Relaxed structures from a DFT study of these cases:
- a Ge dangling bond (backed by two Si and one Ge) with added Cl near the interface of SiO2 on relaxed Si0.25Ge0.75(001)
- a Ge dangling bond (backed by two Si and one Ge) near the interface of SiO2 on relaxed Si0.25Ge0.75(001)

They can include metastable forms and reference structures, such as a clean host or a free molecule. Learned potentials proposed many of the starting structures, and made any amorphous part.

A periodic cell (ClGe70H3O72Si66, charge -2), relaxed in r2SCAN:
212
Lattice="11.2212 0 0 0 11.2212 0 0.0683 0.5976 30.4881" pbc="T T T"
O 10.54 5.578 0.089
O 11.098 0.336 0.314
O 5.363 9.283 0.448
O 3.561 11.114 0.393
Ge 6.662 1.165 0.506
Ge 1.664 7.421 0.495
Si 4.797 4.814 0.711
Si 6.681 6.372 0.691
Si 0.956 1.474 0.803
Si 10.071 10.376 0.824
Si 9.631 4.487 0.89
Si 5.886 8.348 1.702
Si 2.745 0.355 1.781
Ge 5.643 2.925 1.915
Ge 2.9 5.8 1.861
Ge 8.329 0.177 2.031
Ge 0.087 8.653 1.954
Ge 11.044 3.029 2.101
Ge 8.285 5.732 2.308
Ge 4.133 1.592 3.298
Ge 1.438 4.404 3.327
Ge 4.29 7.258 3.268
Ge 7.021 9.807 3.311
Ge 1.578 10.029 3.3
Ge 9.835 7.269 3.402
Ge 9.691 1.596 3.513
Ge 6.981 4.176 3.579
Ge 0.013 0.128 4.729
Ge 5.563 0.093 4.662
Si 2.803 2.998 4.738
Si 2.903 8.62 4.725
Ge 5.544 5.739 4.778
Ge 0.011 5.786 4.758
Si 8.449 8.606 4.812
Si 8.415 2.937 4.98
Ge 1.406 1.593 6.118
Ge 1.45 7.229 6.101
Ge 7.034 7.164 6.133
Si 4.213 9.973 6.136
Ge 6.966 1.482 6.174
Si 4.146 4.356 6.154
Si 9.843 4.378 6.186
Si 9.824 9.976 6.151
Ge 2.82 0.153 7.527
Ge 5.557 2.96 7.54
Ge 2.8 5.777 7.526
Ge 5.609 8.592 7.512
Ge 11.218 8.595 7.544
Ge 8.442 11.347 7.547
Ge 11.226 2.986 7.554
Ge 8.435 5.76 7.565
Ge 4.169 1.581 8.999
Ge 9.803 1.575 8.97
Ge 7.02 4.333 8.974
Ge 1.419 4.372 8.982
Ge 4.195 7.192 8.955
Ge 9.799 7.199 8.994
Ge 1.422 9.975 8.988
Ge 7.024 9.959 8.968
Si 2.815 3.003 10.379
Si 8.438 2.969 10.37
Ge 5.579 5.748 10.368
Ge 11.187 5.747 10.383
Si 2.831 8.589 10.375
Si 8.392 8.593 10.366
Ge 5.609 11.383 10.384
Ge 11.208 11.381 10.393
Ge 1.419 7.171 11.739
Si 4.206 9.969 11.736
Si 9.761 9.964 11.712
Ge 1.422 1.619 11.765
Ge 7.035 1.611 11.782
Si 4.191 4.348 11.764
Si 9.778 4.349 11.754
Ge 6.998 7.188 11.75
Ge 8.38 5.73 13.134
Ge 11.119 8.544 13.06
Ge 2.896 11.423 13.101
Ge 11.203 3.023 13.18
Ge 5.633 3.059 13.193
Ge 2.808 5.728 13.169
Ge 5.562 8.589 13.174
Ge 8.437 11.37 13.161
Ge 1.344 9.992 14.334
Ge 4.313 1.593 14.614
Ge 9.792 1.619 14.594
Ge 9.781 7.102 14.553
Ge 4.123 7.192 14.61
Ge 7.051 9.932 14.596
Ge 1.424 4.364 14.678
Ge 6.963 4.487 14.725
Si 2.583 8.586 15.809
Si 8.491 8.551 15.95
Ge 0.052 11.377 15.887
Si 2.876 2.944 16.015
Si 8.392 3.02 15.971
Ge 11.212 5.822 16.088
Ge 5.774 11.387 16.073
Ge 5.542 5.966 16.171
Ge 3.628 10.426 16.887
Si 1.955 0.994 17.074
Si 10.331 9.533 17.066
Si 0.802 7.817 17.211
Si 7.261 1.557 17.394
Ge 9.902 4.195 17.436
Si 4.255 4.321 17.393
Si 7.047 7.443 17.483
H 10.911 3.163 17.968
O 8.51 0.993 18.361
O 7.725 6.282 18.403
Si 5.527 2.647 18.517
O 3.293 5.113 18.525
O 6.567 8.595 18.582
O 9.996 9.995 18.622
O 1.769 1.017 18.731
O 4.344 1.552 18.883
O 0.955 7.618 18.858
Cl 3.305 9.592 18.927
Si 8.867 5.453 19.185
Si 9.142 11.133 19.382
Si 2.944 1.589 19.692
O 0.898 5.158 19.726
Si 2.429 4.659 19.814
O 9.92 6.525 19.821
O 2.464 3.084 20.021
O 6.095 3.103 19.979
Si 0.302 6.649 19.965
Si 6.815 9.206 20.062
O 7.893 10.397 20.102
O 8.141 4.704 20.439
O 10.124 0.638 20.474
O 5.472 9.82 20.738
Si 6.699 4.203 20.97
O 5.632 5.415 21.041
O 3.198 0.904 21.122
O 7.298 8.018 21.084
O 3 5.285 21.183
O 4.165 7.577 21.316
O 0.655 7.182 21.456
Si 4.31 6.024 21.718
Si 4.599 9.035 21.854
Si 10.644 11.453 21.955
O 10.039 9.971 22.176
O 1.02 11.345 22.235
O 3.283 9.823 22.336
O 6.882 3.484 22.397
Si 2.634 11.312 22.378
Si 7.057 7.945 22.683
O 10.033 1.267 23.035
Si 0.57 6.94 23.043
O 5.677 8.738 23.062
O 6.986 6.409 23.172
O 4.32 5.822 23.33
O 11.04 5.551 23.388
O 8.28 8.563 23.492
Si 9.754 9.16 23.529
O 2.02 6.974 23.736
O 3.136 0.71 23.789
O 10.92 8.091 23.756
Si 6.64 3.029 23.916
O 5.259 2.226 24.095
O 7.797 1.975 24.321
Si 9.41 1.975 24.34
O 9.886 3.496 24.334
Si 3.269 6.285 24.472
Si 10.189 5.027 24.656
Si 7.235 5.895 24.691
O 6.668 4.379 24.832
O 9.724 10.142 24.775
Si 4.123 1.388 24.875
O 8.833 5.867 24.906
O 2.819 4.992 25.316
O 3.953 7.367 25.456
O 9.897 1.275 25.721
O 3.228 2.432 25.71
O 6.549 6.96 25.713
O 4.782 11.561 25.937
O 11.049 5.142 26.011
Si 10.285 10.954 26.01
O 0.673 10.795 26.123
Si 3.244 3.88 26.401
Si 5.219 7.579 26.442
O 5.262 9.149 26.853
O 4.685 4.213 27.04
Si 4.545 10.569 27.213
O 9.623 10.336 27.35
O 2.94 10.402 27.38
Si 1.471 11.025 27.521
O 2.22 3.856 27.623
Si 10.768 5.067 27.596
O 1.403 1.38 27.822
O 5.036 6.716 27.799
O 9.255 5.559 27.92
O 10.974 3.537 28.132
Si 5.263 5.16 28.213
O 6.825 4.749 28.308
O 0.605 6.08 28.294
Si 1.216 2.87 28.396
O 5.076 11.159 28.638
Si 10.323 9.759 28.694
O 0.662 10.24 28.682
O 10.368 8.156 28.818
Si 8.096 5.42 29.043
Si 0.186 7.086 29.505
O 4.531 4.944 29.633
H 7.411 2.302 29.739
O 7.558 6.823 29.696
O 9.494 10.37 29.927
O 1.574 2.854 29.958
O 8.686 4.459 30.223
Si 5.105 11.331 30.284
H 2.74 9.024 30.424

A periodic cell (ClGe70H3O72Si66, charge -1, net moment 1 μB), relaxed in r2SCAN:
212
Lattice="11.2212 0 0 0 11.2212 0 0.0683 0.5976 30.4881" pbc="T T T"
O 10.551 5.581 0.097
O 11.122 0.336 0.326
O 3.569 11.12 0.412
Ge 6.669 1.174 0.499
Ge 1.668 7.426 0.483
O 5.369 9.292 0.451
Si 4.794 4.815 0.703
Si 6.681 6.375 0.705
Si 0.969 1.487 0.809
Si 10.081 10.382 0.815
Si 9.634 4.495 0.892
Si 5.885 8.361 1.706
Si 2.756 0.366 1.797
Ge 5.657 2.933 1.919
Ge 2.902 5.81 1.86
Ge 0.094 8.653 1.95
Ge 8.338 0.185 2.024
Ge 11.049 3.037 2.104
Ge 8.296 5.743 2.316
Ge 4.153 1.599 3.309
Ge 1.448 4.41 3.326
Ge 4.294 7.262 3.271
Ge 7.035 9.817 3.311
Ge 1.579 10.029 3.302
Ge 9.847 7.275 3.405
Ge 9.699 1.598 3.511
Ge 6.995 4.185 3.583
Ge 0.023 0.134 4.732
Si 2.814 3.003 4.742
Si 2.907 8.621 4.728
Ge 5.573 11.31 4.671
Ge 5.553 5.743 4.782
Ge 0.017 5.789 4.763
Si 8.461 8.611 4.813
Si 8.423 2.938 4.981
Ge 1.416 1.598 6.119
Ge 1.458 7.229 6.107
Ge 7.044 7.169 6.132
Si 4.216 9.973 6.139
Ge 6.976 1.486 6.178
Si 4.155 4.361 6.161
Si 9.847 4.382 6.188
Si 9.836 9.982 6.156
Ge 2.825 0.156 7.528
Ge 5.566 2.961 7.541
Ge 2.803 5.777 7.538
Ge 5.613 8.593 7.52
Ge 11.228 8.597 7.545
Ge 11.232 2.987 7.555
Ge 8.44 5.763 7.564
Ge 8.447 11.348 7.558
Ge 4.177 1.58 8.997
Ge 9.814 1.578 8.975
Ge 7.027 4.335 8.973
Ge 1.421 4.369 8.986
Ge 4.2 7.195 8.96
Ge 9.807 7.199 8.99
Ge 1.429 9.977 8.987
Ge 7.028 9.958 8.974
Si 2.82 2.999 10.379
Si 8.444 2.971 10.37
Ge 5.584 5.749 10.367
Ge 11.191 5.745 10.385
Si 2.835 8.59 10.376
Si 8.399 8.589 10.366
Ge 5.613 11.382 10.384
Ge 11.214 11.379 10.398
Ge 1.423 7.169 11.737
Si 4.214 9.968 11.739
Si 9.762 9.964 11.711
Ge 1.432 1.617 11.771
Ge 7.045 1.607 11.777
Si 9.787 4.344 11.758
Si 4.191 4.352 11.758
Ge 7.003 7.186 11.751
Ge 8.384 5.727 13.133
Ge 11.121 8.542 13.055
Ge 2.894 11.409 13.114
Ge 11.209 3.017 13.185
Ge 5.636 3.057 13.178
Ge 2.808 5.725 13.168
Ge 5.566 8.583 13.174
Ge 8.439 11.365 13.162
Ge 1.34 9.981 14.34
Ge 9.783 7.101 14.546
Ge 4.318 1.596 14.602
Ge 9.795 1.611 14.593
Ge 4.125 7.186 14.607
Ge 7.051 9.927 14.595
Ge 1.424 4.363 14.678
Ge 6.964 4.482 14.709
Si 2.586 8.577 15.811
Si 8.488 8.545 15.949
Ge 0.05 11.37 15.89
Si 2.873 2.934 16.008
Si 8.399 3.019 15.965
Ge 11.21 5.819 16.084
Ge 5.762 11.376 16.064
Ge 5.543 5.96 16.168
Ge 3.62 10.417 16.893
Si 1.953 0.987 17.073
Si 10.328 9.527 17.07
Si 0.802 7.811 17.214
Si 7.25 1.561 17.381
Ge 9.901 4.195 17.437
Si 4.255 4.314 17.39
Si 7.048 7.431 17.485
H 10.92 3.159 17.937
O 8.486 0.96 18.331
O 7.727 6.268 18.396
Si 5.523 2.641 18.532
O 3.289 5.102 18.511
O 6.556 8.58 18.574
O 9.989 9.988 18.62
O 1.767 1.011 18.726
O 4.341 1.541 18.877
O 0.951 7.61 18.855
Cl 3.298 9.582 18.92
Si 8.866 5.446 19.192
Si 9.125 11.122 19.377
Si 2.941 1.581 19.692
O 0.896 5.151 19.711
Si 2.427 4.654 19.807
O 9.919 6.518 19.818
O 2.468 3.08 20.008
O 6.093 3.093 19.989
Si 0.302 6.64 19.968
Si 6.798 9.193 20.059
O 7.875 10.386 20.089
O 8.136 4.693 20.438
O 10.102 0.64 20.462
O 5.454 9.811 20.727
Si 6.694 4.199 20.979
O 5.627 5.411 21.034
O 3.195 0.899 21.12
O 7.285 8.01 21.081
O 2.998 5.285 21.17
O 4.158 7.574 21.317
O 0.657 7.169 21.454
Si 4.306 6.021 21.717
Si 4.587 9.033 21.856
Si 10.63 11.457 21.946
O 10.034 9.972 22.163
O 1.009 11.357 22.223
O 3.269 9.821 22.33
O 6.875 3.486 22.405
Si 2.623 11.312 22.379
Si 7.05 7.947 22.683
O 10.012 1.268 23.022
Si 0.57 6.937 23.045
O 5.671 8.743 23.06
O 6.977 6.412 23.176
O 4.314 5.814 23.327
O 11.045 5.548 23.396
O 8.277 8.568 23.484
Si 9.752 9.162 23.519
O 2.021 6.978 23.735
O 10.917 8.091 23.744
O 3.129 0.709 23.788
Si 6.632 3.032 23.926
O 5.245 2.237 24.101
O 7.784 1.972 24.328
Si 9.397 1.976 24.334
O 9.867 3.499 24.319
Si 3.268 6.285 24.472
Si 10.182 5.023 24.656
Si 7.234 5.899 24.695
O 6.665 4.384 24.839
O 9.731 10.144 24.765
Si 4.113 1.389 24.876
O 8.832 5.873 24.906
O 2.816 4.994 25.319
O 3.956 7.367 25.452
O 9.895 1.278 25.712
O 3.213 2.429 25.715
O 6.551 6.965 25.719
O 4.776 11.564 25.938
O 11.037 5.121 26.016
Si 10.286 10.959 26.001
O 0.675 10.805 26.124
Si 3.238 3.879 26.4
Si 5.218 7.582 26.442
O 5.257 9.151 26.86
O 4.68 4.207 27.043
Si 4.542 10.573 27.214
O 9.622 10.336 27.341
O 2.938 10.411 27.392
Si 1.468 11.032 27.523
O 2.213 3.862 27.625
Si 10.761 5.068 27.601
O 1.393 1.384 27.839
O 5.03 6.716 27.799
O 9.252 5.569 27.933
O 10.972 3.547 28.162
Si 5.257 5.161 28.208
O 6.819 4.753 28.319
O 0.599 6.092 28.287
Si 1.217 2.877 28.405
O 5.075 11.167 28.642
Si 10.319 9.765 28.686
O 0.66 10.237 28.681
O 10.356 8.164 28.835
Si 8.09 5.426 29.049
Si 0.18 7.091 29.5
O 4.527 4.945 29.632
H 7.417 2.316 29.736
O 7.55 6.827 29.712
O 9.496 10.39 29.921
O 1.59 2.862 29.967
O 8.68 4.469 30.235
Si 5.106 11.338 30.283
H 2.745 9.035 30.43

A periodic cell (ClGe70H3O72Si66), relaxed in r2SCAN:
212
Lattice="11.2212 0 0 0 11.2212 0 0.0683 0.5976 30.4881" pbc="T T T"
O 10.577 5.572 0.112
O 11.14 0.335 0.342
O 5.383 9.309 0.439
O 3.582 11.13 0.427
Ge 6.675 1.188 0.487
Ge 1.671 7.439 0.473
Si 4.798 4.827 0.699
Si 6.685 6.388 0.705
Si 0.98 1.496 0.81
Si 10.086 10.389 0.814
Si 9.637 4.5 0.892
Si 5.888 8.382 1.698
Si 2.771 0.383 1.807
Ge 5.672 2.95 1.92
Ge 2.91 5.83 1.855
Ge 8.345 0.205 2.018
Ge 0.101 8.662 1.95
Ge 11.057 3.047 2.105
Ge 8.309 5.764 2.314
Ge 4.173 1.62 3.318
Ge 1.458 4.429 3.318
Ge 4.299 7.282 3.269
Ge 7.045 9.839 3.307
Ge 1.581 10.043 3.307
Ge 9.858 7.291 3.408
Ge 9.708 1.613 3.511
Ge 7.008 4.211 3.583
Ge 5.587 0.105 4.678
Ge 0.036 0.156 4.741
Si 2.828 3.031 4.742
Si 2.914 8.641 4.733
Ge 0.029 5.806 4.763
Ge 5.565 5.769 4.782
Si 8.475 8.635 4.812
Si 8.436 2.961 4.981
Ge 1.432 1.63 6.121
Ge 1.467 7.247 6.112
Ge 7.057 7.196 6.134
Si 4.223 9.997 6.144
Ge 6.992 1.511 6.181
Si 4.17 4.388 6.165
Si 9.857 4.407 6.192
Si 9.848 10.002 6.164
Ge 2.842 0.195 7.528
Ge 5.585 2.987 7.544
Ge 5.625 8.621 7.532
Ge 0.023 3.013 7.564
Ge 2.811 5.799 7.553
Ge 8.457 5.794 7.566
Ge 0.023 8.619 7.551
Ge 8.454 11.368 7.575
Ge 4.2 1.61 9.005
Ge 9.831 1.604 8.984
Ge 1.427 4.396 9.002
Ge 7.048 4.364 8.971
Ge 4.211 7.224 8.966
Ge 9.821 7.226 9
Ge 1.44 10.021 8.975
Ge 7.034 9.984 8.997
Si 2.833 3.026 10.388
Si 8.463 3.001 10.374
Ge 5.605 5.78 10.362
Ge 11.203 5.775 10.408
Si 2.849 8.647 10.356
Si 8.416 8.618 10.385
Ge 5.63 11.417 10.412
Ge 11.228 11.403 10.409
Ge 1.429 7.253 11.714
Si 9.77 10 11.737
Ge 1.448 1.643 11.785
Ge 7.085 1.641 11.799
Si 9.807 4.348 11.782
Si 4.207 4.394 11.751
Ge 7.012 7.213 11.762
Si 4.218 10.001 11.755
Ge 8.393 5.742 13.134
Ge 2.838 5.832 13.106
Ge 11.133 8.588 13.085
Ge 11.242 3.032 13.222
Ge 5.644 3.081 13.173
Ge 5.585 8.625 13.183
Ge 2.874 11.416 13.152
Ge 8.479 11.407 13.213
Ge 1.329 10.016 14.424
Ge 9.794 7.106 14.543
Ge 4.326 1.608 14.587
Ge 1.47 4.487 14.585
Ge 4.141 7.236 14.615
Ge 7.061 9.959 14.612
Ge 9.855 1.625 14.682
Ge 6.973 4.505 14.703
Si 2.583 8.584 15.849
Si 3.014 3.172 15.851
Si 8.471 8.528 15.939
Si 8.403 3.041 15.986
Ge 11.222 5.811 16.079
Ge 11.243 11.307 16.055
Ge 5.736 11.385 16.084
Ge 5.578 6.028 16.174
O 2.016 2.368 16.883
Ge 3.587 10.432 16.95
Si 10.264 9.453 17.118
Si 0.79 7.789 17.234
Si 7.236 1.577 17.387
Si 4.342 4.382 17.382
Si 1.848 0.836 17.471
Ge 9.894 4.214 17.46
Si 7.059 7.446 17.48
H 10.878 3.156 17.962
O 8.447 0.898 18.302
O 7.732 6.295 18.404
O 3.245 4.99 18.483
O 6.533 8.596 18.544
Si 5.525 2.662 18.556
O 9.884 9.897 18.663
O 4.323 1.586 18.861
O 0.951 7.574 18.864
Cl 3.17 9.555 18.962
Si 8.859 5.467 19.212
Si 9.051 11.077 19.393
Si 2.841 1.446 19.547
O 0.87 5.117 19.698
O 2.208 2.914 19.828
Si 2.358 4.502 19.753
O 9.92 6.524 19.845
O 6.086 3.095 20.014
Si 0.307 6.608 19.984
Si 6.737 9.168 20.056
O 7.774 10.401 20.115
O 10.059 0.603 20.444
O 8.123 4.702 20.441
O 5.354 9.716 20.692
O 3.109 0.832 21.019
Si 6.684 4.213 20.999
O 5.618 5.427 21.032
O 3.027 5.028 21.123
O 7.244 7.982 21.06
O 3.989 7.479 21.268
O 0.697 7.111 21.465
Si 4.231 5.933 21.677
Si 4.469 8.933 21.809
Si 10.579 11.431 21.943
O 9.988 9.943 22.15
O 0.957 11.347 22.214
O 3.184 9.774 22.289
Si 2.577 11.284 22.325
O 6.87 3.5 22.422
Si 6.982 7.912 22.663
O 9.944 1.238 23.01
O 5.555 8.629 23.004
Si 0.537 6.892 23.055
O 6.975 6.383 23.174
O 4.237 5.773 23.29
O 11.046 5.483 23.394
O 8.166 8.618 23.466
Si 9.677 9.128 23.5
O 3.127 0.701 23.712
O 10.8 8.009 23.694
O 1.967 6.978 23.784
Si 6.606 3.032 23.938
O 5.216 2.239 24.088
Si 9.359 1.944 24.338
O 7.746 1.963 24.343
O 9.855 3.457 24.34
Si 3.24 6.272 24.467
Si 10.174 4.984 24.659
Si 7.229 5.886 24.698
Si 4.08 1.373 24.838
O 9.726 10.085 24.763
O 6.638 4.38 24.856
O 8.828 5.844 24.9
O 2.815 4.986 25.334
O 3.964 7.356 25.416
O 9.858 1.228 25.704
O 3.179 2.407 25.687
O 6.556 6.967 25.715
O 4.732 11.54 25.903
O 11.027 5.099 26.02
Si 10.265 10.915 25.995
O 0.655 10.782 26.126
Si 3.227 3.849 26.393
Si 5.21 7.572 26.425
O 5.235 9.139 26.859
O 4.667 4.156 27.059
Si 4.52 10.566 27.197
O 9.602 10.301 27.341
O 2.92 10.404 27.401
Si 1.446 11.018 27.524
O 2.196 3.84 27.614
Si 10.755 5.064 27.604
O 1.359 1.369 27.846
O 5.008 6.689 27.771
O 9.247 5.573 27.939
O 10.959 3.549 28.185
Si 5.245 5.141 28.197
O 6.812 4.751 28.321
O 0.593 6.095 28.283
Si 1.201 2.865 28.405
O 5.061 11.174 28.625
Si 10.302 9.754 28.692
O 0.644 10.22 28.685
O 10.334 8.155 28.868
Si 8.08 5.431 29.048
Si 0.179 7.087 29.501
O 4.527 4.95 29.636
H 7.434 2.339 29.735
O 7.541 6.834 29.713
O 9.492 10.401 29.926
O 1.597 2.859 29.965
O 8.672 4.483 30.245
Si 5.107 11.35 30.263
H 2.744 9.057 30.431
